La3Au2As4, (010) film, about 8 Å thick (on the ordered crystal's own axes), with P for the outermost As by DFT (PBEsol) → work function 3.79 eV
Ti13Si3 in Pmm2, As substituting for Si (site 3 of 3), 1 in 6 by r2SCAN meta-GGA → lattice constant a 4.522 Å, lattice constant b 6.079 Å, lattice constant c 9.301 Å, mean distance from the doped site to its 12 nearest neighbours 2.841 Å, change in volume per atom 0.468 %
monoclinic PdAu$_{2}$Sn$_{4}$ in No. 12, (010) facet, 4.2 Å film by HSE12s → theoretical band gap 0.00 eV
monoclinic SnInS$_{2}$Br in No. 11, 2D sheet, 2 layers by r2SCAN+rVV10 → electron affinity 4.65 eV
InGa4As2Sb3 in I-4m2 by DFT (PBEsol) → shear modulus (Hill average) 29.23 GPa, Young's modulus (Hill average) 74.37 GPa, elastic constant C11 95.98 GPa, elastic constant C12 26.76 GPa, elastic constant C13 40.29 GPa, elastic constant C33 83.29 GPa
rhombohedral CdIn$_{4}$Sb$_{4}$S in No. 160, (11$\bar{2}$0) facet, 6.8 Å film by HSE06 hybrid DFT → ionization energy 5.09 eV
tetragonal VFeGa in No. 107 by DFT (PBEsol) → density of states within about 0.2 eV of the Fermi level 0.590 states/eV per atom, mean Fermi velocity 1.984 10⁵ m/s, shear modulus (Hill average) 90.89 GPa, Young's modulus (Hill average) 237.1 GPa, elastic constant C11 324.9 GPa, elastic constant C12 123.7 GPa
tetragonal Ca$_{2}$CuZn$_{4}$Ge$_{3}$ in No. 115, neutral Cu self-interstitial, 30-atom cell, from the pure elements by HSE06 hybrid DFT (remark: doubtful: it includes the strain energy of another functional's geometry) → formation energy 1.09 eV
monoclinic La$_{2}$MoO$_{6}$ in No. 14, neutral La self-interstitial, 36-atom cell, from the pure elements by TM (remark: doubtful: it includes the strain energy of another functional's geometry) → formation energy -3.70 eV
tetragonal Pd$_{8}$Sn in No. 139 by DFT (PBEsol) → lowest optical phonon at the zone centre (negative if imaginary) 116.5 cm⁻¹
orthorhombic CrAsSe in No. 29 by DFT-LDA → theoretical widest gap near the Fermi level 0.750 eV, theoretical gap between filled and empty levels 0.750 eV
monoclinic Zr$_{2}$ScIr$_{6}$Co$_{3}$ in No. 12 by r2SCAN meta-GGA → bulk modulus 220 GPa
cubic Mg$_{3}$BeC$_{2}$ in No. 224 by r2SCAN meta-GGA → mean electron effective mass 0.26 m_e
orthorhombic WMoSeTe$_{3}$ in No. 25, Br atom occupying a Te lattice site (site 1 of 3), 1 in 12 by r2SCAN meta-GGA (remark: doubtful: it includes the strain energy of another functional's geometry) → substitution energy 0.63 eV
hexagonal VW$_{5}$N$_{6}$ in No. 187 by r2SCAN+D3(BJ)-ATM → density of states within about 0.4 eV of the Fermi level 0.478 states/eV per atom
orthorhombic YGaAlN$_{3}$ in No. 44 by DFT (PBEsol) → lattice constant a 3.334 Å, lattice constant b 3.328 Å, lattice constant c 14.03 Å, density 4.855 g/cm³, mean distance to the nearest neighbour 1.995 Å, mean distance from Y to its 4 nearest neighbours 2.203 Å
orthorhombic NbSiC$_{2}$ in No. 31, neutral C vacancy (next to 3 Nb and 1 Si), 32-atom cell by r2SCAN meta-GGA → mean outward shift of the defect site's first shell of neighbours -0.151 Å, largest shift of a host atom 0.278 Å
orthorhombic MgLa$_{2}$ in No. 63, (100) facet, 7.6 Å film by HSE12s (remark: doubtful: it includes the strain energy of another functional's geometry) → surface energy 0.80 J/m2
tetragonal Sc$_{4}$FeGa$_{3}$ in No. 123, (110) facet, 9.1 Å film by DFT (PBEsol) → density of states within about 0.2 eV of the Fermi level 0.869 states/eV per atom, spin polarisation near the Fermi level -25.56 %, largest spin moment on one atom 1.155 μB
rock-salt TmSb by HSEsol → density of states within about 0.2 eV of the Fermi level 1.311 states/eV per atom, spin polarisation near the Fermi level -60.43 %, largest spin moment on one atom 1.347 μB
orthorhombic SnGe$_{3}$ in No. 25, (110) facet, 10.6 Å film, hydrogen-capped by r2SCAN meta-GGA → ionization energy 4.65 eV
Sr3HfFe2O9 in P-3m1 by r2SCAN meta-GGA → largest spin moment on one atom 3.362 μB
hexagonal Mg$_{3}$RuPd$_{2}$Sn$_{3}$ in No. 189, Bi atom occupying a Sn lattice site, 1 in 9 by r2SCAN+rVV10 → density of states within about 0.4 eV of the Fermi level 0.382 states/eV per atom
triclinic Cd$_{2}$Be$_{4}$Se$_{5}$S in No. 1 by HSE06 hybrid DFT → theoretical band gap 3.46 eV
tetragonal CuAl$_{2}$AsSe$_{2}$ in No. 119 by r2SCAN+rVV10 → theoretical widest gap near the Fermi level 1.119 eV, theoretical gap between filled and empty levels 1.119 eV
HfMoN in P4/nmm, C substituting for N, 1 in 8 by DFT (PBEsol) → substitution energy 1.90 eV
monoclinic Pb$_{6}$Sn$_{2}$Se$_{2}$AsTe$_{5}$ in No. 8, far pair by r2SCAN meta-GGA → shortest distance between the two As atoms 7.451 Å
BaGa2O4 in Cc by DFT (PBEsol) → theoretical widest gap near the Fermi level 2.988 eV, theoretical gap between filled and empty levels 2.988 eV
orthorhombic Pb$_{5}$S$_{4}$Te in No. 71, (100) facet, 8.5 Å film by r2SCAN meta-GGA → electron affinity 3.37 eV
hexagonal Hf$_{3}$PdCu$_{2}$Zn$_{3}$ in No. 189 by DFT (PBEsol) → formation energy -0.33 eV/atom
monoclinic PdZrWSe$_{6}$ in No. 8, 2D sheet, 1 layer by rev-vdW-DF2 (remark: doubtful: it includes the strain energy of another functional's geometry) → formation energy -0.53 eV/atom
tetragonal Pd$_{5}$Se$_{8}$ in No. 119 by HSEsol → density of states within about 0.4 eV of the Fermi level 0.236 states/eV per atom